ordered AlSb0.5As0.5 [P3m1] was studied in r²SCAN+rVV10, where its rigidity modulus equals 36 GPa and its Young's modulus E equals 92 GPa.